Computed values

formula	space group	system	theory	remark	result
SnSc5Te5	C2/m, No. 12	-	r2SCAN+rVV10	-	net magnetic moment 0.00 μB per atom
Ca3Ag2Ge	P-3m1	-	r2SCAN meta-GGA	-	formation energy -0.45 eV per atom
CuInW2O8	C2/c	-	r2SCAN meta-GGA	-	lattice thermal conductivity along a at 300 K by the Boltzmann equation in r2SCAN 2.84 W/(m K); lattice thermal conductivity along b at 300 K by the Boltzmann equation in r2SCAN 2.32 W/(m K); lattice thermal conductivity along c at 300 K by the Boltzmann equation in r2SCAN 4.94 W/(m K); free path beyond which half of the heat is carried at 300 K by the Boltzmann equation in r2SCAN 20.4 nm; mean lattice thermal conductivity with one isotope of each element at 300 K by the Boltzmann equation in r2SCAN 3.37 W/(m K); share of the heat-carrying phonons' scattering that is by four-phonon collisions at 300 K by the Boltzmann equation in r2SCAN 11.9 %
Cu4HfTe4	I-42m	-	r2SCAN meta-GGA	-	formation energy -0.36 eV per atom
SnAg3Te3	R-3, No. 148	(2-1-13) face	r2SCAN meta-GGA	-	work function 5.04 eV
NbLaNaKO5	P4/nmm, No. 129	(112) face	r2SCAN meta-GGA	-	surface energy 0.69 J/m²
V4O5F7	P1, No. 1	-	HSE06 hybrid DFT	-	free path beyond which half of the heat is carried at 300 K by the Boltzmann equation in HSE06 7.3 nm; share of the heat-carrying phonons' scattering that is by four-phonon collisions at 300 K by the Boltzmann equation in HSE06 12.0 %
half-Heusler PtScSb	-	-	HSE06 hybrid DFT	-	computed least direct gap 1.31 eV
PdAs3	Im-3	-	r2SCAN meta-GGA	-	formation energy -0.21 eV per atom
CdI2-type GeI2	P-3m1, No. 164	-	full matrix elements in PBEsol, on HSE06's bands	-	hole mobility from full matrix elements 11 cm²/(V s)
Ti5O2	C2/m, No. 12	-	r2SCAN+rVV10, for the best-conducting or the mean polarisation	above a zero of ε1 at 3.13 eV that is too damped to count	energy of the lowest plasmon for the best-conducting or the mean polarisation 17.52 eV
PtSc2	Pnma, No. 62	(102) face	r2SCAN meta-GGA	-	surface energy 1.43 J/m²